Calculated properties

Task: estimate the r²SCAN+rVV10 result for Be₄CaO₇Sn (space group P6₃mc).
Answer: volume 9 Å^3/atom

Task: estimate the r²SCAN+rVV10 result for Cs₂CuLiTe₂ (space group Ibam).
Answer: volume 32 Å^3/atom